First-principles data

## a-InZnO (In:Zn = 2:1), In atom (bonded to 6 O; 3.76 Å from the defect) at an O vacancy holding one H (charge -1; as H on metal; the missing O was bonded to 3 In; nearest metals In at 1.7 Å, In at 1.9 Å, In at 2.2 Å, In at 3.3 Å and In at 3.7 Å)
HSE06 on r2SCAN geometries results
remark: such values missed their lab check, which had only other elements; a learned potential made the glass; it may ionize in a larger cell; metals trap two of the electrons, and in HSE06 such forms are almost never as stable as charge +1; the sign means little, as η is near 1
¹¹⁵In NQCC (C_Q): 191 MHz

## glassy In2O3, In atom (bonded to 5 O; 3.81 Å from the defect) at an O vacancy (charge +2; the missing O was bonded to 4 In; nearest metals In at 2.4 Å, In at 2.4 Å, In at 2.4 Å, In at 2.5 Å and In at 3.1 Å)
HSE06 on r2SCAN geometries results
remark: such values missed their lab check, which had only other elements; a learned potential made the glass
¹¹⁵In NQCC (C_Q): 208 MHz

## amorphous In-Zn oxide (In:Zn = 1:5), In atom (bonded to 6 O at 2.06 to 2.55 Å), defect-free, quenched sample 3
LAK on r2SCAN geometries results
remark: such values missed their lab check, which had only other elements; a learned potential made the glass
¹¹⁵In NQCC (C_Q): 180 MHz

## a-InZnO (In:Zn = 5:1), In atom (bonded to 6 O at 2.13 to 2.33 Å), pristine structure from quench run 4
r2SCAN with semicore states results
remark: such values missed their lab check, which had only other elements; a learned potential made the glass
¹¹⁵In NQCC (C_Q): 151 MHz

## amorphous mixed oxide of indium, gallium and zinc in the atomic proportions 3:1:2, In atom (neighbours O at 2.06, 2.13, 2.19, 2.22 and 2.22 Å; nearest metal Ga at 3.04 Å; 1.96 Å from the defect) at an O vacancy (charge +2; the missing O was bonded to 2 In, 1 Ga and 1 Zn; nearest metals In at 2.0 Å, Ga at 2.1 Å, In at 2.6 Å, Zn at 2.8 Å and Zn at 3.2 Å)
DFT (r2SCAN) results
remark: such values missed their lab check, which had only other elements; a learned potential made the glass; includes a lasting rearrangement of the glass
¹¹⁵In NQCC (C_Q): -81 MHz
ηQ: 0.71

## amorphous In-Ga oxide (In:Ga = 1:1), In atom (with a share of the trapped electrons; neighbours O at 2.11, 2.19 and 2.24 Å; nearest metal Ga at 2.62 Å; 1.77 Å from the defect) at an O vacancy holding one H (charge -1; as H on metal; the missing O was bonded to 2 In and 1 Ga; nearest metals Ga at 1.5 Å, In at 1.8 Å, In at 2.3 Å, Ga at 3.0 Å and Ga at 3.3 Å)
HSE06 on r2SCAN geometries results
remark: such values missed their lab check, which had only other elements; a learned potential made the glass; it may ionize in a larger cell; metals trap two of the electrons, and in HSE06 such forms are almost never as stable as charge +1
¹¹⁵In NQCC (C_Q): -345 MHz
ηQ: 0.40

## amorphous In-Zn oxide (In:Zn = 1:1), In atom (bonded to 5 O at 2.03 to 2.36 Å), defect-free, quenched sample 5
LAK on r2SCAN geometries results
remark: such values missed their lab check, which had only other elements; a learned potential made the glass
¹¹⁵In NQCC (C_Q): -330 MHz

## a-InGaO (In:Ga = 2:1), In atom (bonded to 6 O at 2.07 to 2.65 Å), pristine structure from quench run 5
r2SCAN with semicore states results
remark: such values missed their lab check, which had only other elements; a learned potential made the glass
¹¹⁵In NQCC (C_Q): 349 MHz

## amorphous mixed oxide of indium, gallium and zinc in the atomic proportions 1:2:1, In atom (bonded to 6 O at 2.07 to 2.38 Å), pristine structure from quench run 5
r2SCAN with semicore states results
remark: such values missed their lab check, which had only other elements; a learned potential made the glass
¹¹⁵In NQCC (C_Q): 272 MHz

## amorphous mixed oxide of indium, gallium and zinc in the atomic proportions 2:1:3, In atom (bonded to 5 O and 1 H; to 5 O without the defect; 2.20 Å from the defect) at an O vacancy with one H 3.6 Å away (charge -1; as H on metal; the missing O was bonded to 1 In, 2 Ga and 1 Zn; the metals nearest to the vacant site are Ga at 1.3 Å, In at 1.7 Å, Zn at 2.7 Å, Ga at 3.1 Å and Zn at 3.3 Å)
DFT (r2SCAN) results
remark: such values missed their lab check, which had only other elements; a learned potential made the glass; metals trap two of the electrons, and in HSE06 such forms are almost never as stable as charge +1
¹¹⁵In NQCC (C_Q): 166 MHz
ηQ: 0.12

## amorphous In-Ga-Zn oxide (In:Ga:Zn = 3:2:1), In atom (bonded to 5 O; 2.48 Å from the defect) at an O vacancy (charge 0; the missing O was bonded to 1 In, 1 Ga and 1 Zn; nearest metals Zn at 1.5 Å, Ga at 1.7 Å, In at 2.5 Å, In at 3.1 Å and Ga at 3.4 Å)
LAK on r2SCAN geometries results
remark: such values missed their lab check, which had only other elements; a learned potential made the glass
¹¹⁵In NQCC (C_Q): 201 MHz

## amorphous mixed oxide of indium, gallium and zinc in the atomic proportions 5:1:3, In atom (bonded to 5 O; to 6 O without the defect; 2.66 Å from the defect) at interstitial H (charge -1; as a hydroxyl; nearest metals In at 2.5 Å, In at 2.5 Å, Zn at 2.5 Å, In at 2.6 Å and In at 2.7 Å)
DFT (r2SCAN) results
remark: such values missed their lab check, which had only other elements; a learned potential made the glass; it may ionize in a larger cell; metals trap two of the electrons, and in HSE06 such forms are almost never as stable as charge +1; includes a lasting rearrangement of the glass
¹¹⁵In NQCC (C_Q): -158 MHz
ηQ: 0.70

## amorphous In-Ga-Zn oxide (In:Ga:Zn = 10:1:1), In atom (bonded to 4 O and 1 H; to 5 O without the defect; 1.93 Å from the defect) at an O vacancy holding two H (charge +2; as one H on metal and a hydroxyl; the missing O was bonded to 2 In and 1 Ga; nearest metals Ga at 1.8 Å, In at 2.0 Å, In at 2.3 Å, In at 3.2 Å and In at 3.5 Å)
LAK on r2SCAN geometries results
remark: such values missed their lab check, which had only other elements; a learned potential made the glass
¹¹⁵In NQCC (C_Q): 203 MHz

## amorphous In-Ga-Zn oxide (In:Ga:Zn = 2:1:1), In atom (bonded to 5 O and 1 H; to 6 O without the defect; 1.94 Å from the defect) at an O vacancy holding one H (charge +1; as H on metal; the missing O was bonded to 3 In; nearest metals In at 1.9 Å, In at 2.1 Å, In at 2.3 Å, In at 3.1 Å and Ga at 3.3 Å)
DFT (r2SCAN) results
remark: such values missed their lab check, which had only other elements; a learned potential made the glass
¹¹⁵In NQCC (C_Q): -68 MHz
ηQ: 0.52

## glassy InGaZnO4, In atom (bonded to 6 O; 3.58 Å from the defect) at an O vacancy with one H 2.1 Å away (charge -1; as H on metal; the missing O was bonded to 1 Ga and 2 Zn; the metals nearest to the vacant site are Zn at 1.4 Å, Ga at 1.6 Å, Zn at 2.8 Å, Zn at 3.4 Å and Zn at 3.6 Å)
DFT (r2SCAN) results
remark: such values missed their lab check, which had only other elements; a learned potential made the glass; metals trap two of the electrons, and in HSE06 such forms are almost never as stable as charge +1
¹¹⁵In NQCC (C_Q): 188 MHz
ηQ: 0.75

## amorphous mixed oxide of indium, gallium and zinc in the atomic proportions 2:3:1, In atom (bonded to 5 O; 2.53 Å from the defect) at an O vacancy (charge +2; the missing O was bonded to 2 Ga and 1 Zn; nearest metals Zn at 2.2 Å, In at 2.5 Å, Ga at 2.7 Å, Ga at 3.0 Å and Zn at 3.2 Å)
LAK on r2SCAN geometries results
remark: such values missed their lab check, which had only other elements; a learned potential made the glass; the sign means little, as η is near 1
¹¹⁵In NQCC (C_Q): -256 MHz

## a-InGaO (In:Ga = 3:1), In atom (bonded to 6 O at 2.11 to 2.30 Å), pristine structure from quench run 8
r2SCAN with semicore states results
remark: such values missed their lab check, which had only other elements; a learned potential made the glass
¹¹⁵In NQCC (C_Q): -140 MHz

## amorphous mixed oxide of indium, gallium and zinc in the atomic proportions 5:1:6, In atom (bonded to 6 O; 2.70 Å from the defect) at an O vacancy holding two H (charge +2; as one H on metal and a hydroxyl; the missing O was bonded to 4 Zn; nearest metals Zn at 1.9 Å, Zn at 1.9 Å, Zn at 2.0 Å, Zn at 2.0 Å and Ga at 3.6 Å)
DFT (r2SCAN) results
remark: such values missed their lab check, which had only other elements; a learned potential made the glass
¹¹⁵In NQCC (C_Q): 160 MHz
ηQ: 0.59

## amorphous mixed oxide of indium, gallium and zinc in the atomic proportions 4:1:1, In atom (bonded to 6 O at 2.13 to 2.35 Å), pristine structure from quench run 7
LAK on r2SCAN geometries results
remark: such values missed their lab check, which had only other elements; a learned potential made the glass
¹¹⁵In NQCC (C_Q): -121 MHz

## amorphous In-Ga oxide (In:Ga = 1:5), In atom (bonded to 6 O; to 5 O without the defect; 3.71 Å from the defect) at an O vacancy (charge 0; the missing O was bonded to 3 Ga; nearest metals Ga at 1.5 Å, Ga at 1.5 Å, Ga at 3.4 Å, Ga at 3.7 Å and Ga at 3.7 Å)
HSE06 on r2SCAN geometries results
remark: such values missed their lab check, which had only other elements; a learned potential made the glass; includes a lasting rearrangement of the glass
¹¹⁵In NQCC (C_Q): 197 MHz

## amorphous In-Ga-Zn oxide (In:Ga:Zn = 2:1:2), In atom (bonded to 6 O; 3.91 Å from the defect) at an O vacancy holding two H (charge 0; as two H on metals; the missing O was bonded to 2 In and 1 Zn; nearest metals Zn at 2.0 Å, In at 2.1 Å, Zn at 2.9 Å, In at 3.1 Å and Zn at 3.4 Å)
LAK on r2SCAN geometries results
remark: such values missed their lab check, which had only other elements; a learned potential made the glass; includes a lasting rearrangement of the glass
¹¹⁵In NQCC (C_Q): 333 MHz

## amorphous In-Zn oxide (In:Zn = 1:2), In atom (with a share of the trapped electrons; neighbours O at 2.11, 2.21, 2.29 and 2.35 Å; nearest metal Zn at 2.64 Å; 1.54 Å from the defect) at an O vacancy (charge 0; the missing O was bonded to 2 In and 2 Zn; nearest metals In at 1.5 Å, Zn at 1.9 Å, Zn at 2.4 Å, In at 2.5 Å and Zn at 2.9 Å)
LAK on r2SCAN geometries results
remark: such values missed their lab check, which had only other elements; a learned potential made the glass; includes a lasting rearrangement of the glass
¹¹⁵In NQCC (C_Q): -270 MHz
ηQ: 0.32

## amorphous mixed oxide of indium, gallium and zinc in the atomic proportions 3:1:1, In atom (neighbours O at 2.08, 2.15, 2.16, 2.23 and 2.30 Å; H at 1.97 Å; nearest metal Ga at 3.06 Å; 1.97 Å from the defect) at an O vacancy holding one H (charge +1; as H on metal; the missing O was bonded to 3 In; nearest metals In at 2.0 Å, In at 2.1 Å, In at 2.3 Å, Zn at 2.8 Å and Ga at 3.3 Å)
LAK on r2SCAN geometries results
remark: such values missed their lab check, which had only other elements; a learned potential made the glass; includes a lasting rearrangement of the glass
¹¹⁵In NQCC (C_Q): 128 MHz
ηQ: 0.40

## amorphous In-Ga-Zn oxide (In:Ga:Zn = 1:4:1), In atom (bonded to 5 O at 2.04 to 2.27 Å), defect-free, quenched sample 7
LAK on r2SCAN geometries results
remark: such values missed their lab check, which had only other elements; a learned potential made the glass; the sign means little, as η is near 1
¹¹⁵In NQCC (C_Q): -104 MHz